First-principles data

- ZnAu10Mg6 [P-31m, trigonal]: r2SCAN meta-GGA average imaginary part of the interband relative permittivity (800–2500 nm) 61